Computed values

## α-cristobalite SiO2(101) functionalized with 4.9 NH2 groups per square nanometer, reaction N-H* + SiH2(NEt2)2 → N-SiH2(NEt2)* + HNEt2 (first ligand exchange), 1.63 nm² supercell
HSE06-D3(BJ)//r2SCAN+rVV10 with a ωB97M-V cluster correction results
remark: not checked against measurements; the surface is metastable, as it has a lower form
adsorption energy before reaction (negative if bound): -0.96 eV
reaction energy (from the separated reactants to the separated products): -0.47 eV
reaction energy (from the separated reactants to the adsorbed products, before desorption): -0.87 eV
desorption energy of the gaseous product: 0.40 eV

## H-Si(110) surface with each top Si atom singly terminated, etch step (*Si)(*SiH)2Si• + PF5(g) → (*Si)(*SiH)2SiF + PF4(g) (the dangling bond taking F from PF5), 1.25 nm² surface cell
RPBE//r2SCAN+rVV10 results
remark: not checked against measurements
adsorption energy before reaction (negative if bound): 0.38 eV
reaction energy (from the separated reactants to the separated products): -0.43 eV
reaction energy (from the separated reactants to the adsorbed products, before desorption): -0.33 eV
desorption energy of the gaseous product: -0.10 eV

## (100) germanium with a 2×1 dimer reconstruction and every dimer atom singly F-terminated, etch step (*Ge)2(*GeF)GeF + NH3(g) → (*Ge)2(*GeF)Ge(NH2) + HF(g) (NH3 replacing F), 1.28 nm² surface cell
HSE06-D3(BJ)//r2SCAN+rVV10 with a ωB97M-V cluster correction results
remark: not checked against measurements
adsorption energy before reaction (negative if bound): -0.75 eV
reaction energy (from the separated reactants to the separated products): 0.21 eV
reaction energy (from the separated reactants to the adsorbed products, before desorption): -0.41 eV
desorption energy of the gaseous product: 0.62 eV